Calculations on Cu₃Ni₂ (space group C2/m, No. 12) (lattice fixed to that of Mo₃Ni₂) with TM yield a density of states within about 0.2 eV of the Fermi level of 1.053 states/eV per atom.

With r2SCAN meta-GGA, we obtain for SrMg₄Ge₃ (space group P4/mmm, No. 123) a density of states within about 0.2 eV of the Fermi level of 0.114 states/eV per atom, a shear modulus (Hill average) of 42.83 GPa, a Young's modulus (Hill average) of 101.6 GPa, an elastic constant C11 of 117.3 GPa, an elastic constant C12 of 16.79 GPa and an elastic constant C13 of 26.88 GPa.

Calculations on Hf3Ti2In (space group Cmmm) (at 1.5 GPa) with WC yield a density of states within about 0.2 eV of the Fermi level of 1.236 states/eV per atom.

Calculations on Cd₂Zn₄S₃Se₃ (space group P3m1, No. 156) (-0.5% (10-10) biaxial strain) with Stillinger-Weber (force field) yield an energy relative to the unstrained cell of 0.481 meV/atom and a mean in-plane stress, positive in tension of -0.668 GPa.